First-principles data

We ran RPBE on rescaled r2SCAN geometries on an unsupported 2.18-nm-thick nanosheet with (111) faces, made of cubic NiSi2 [#225] (21 atomic layers, Si termination top and bottom, bulk-truncated d12(Si–Ni) = 0.78 Å) (remark: this method missed its lab check on elements' work functions) and found that its work function is 4.47 eV.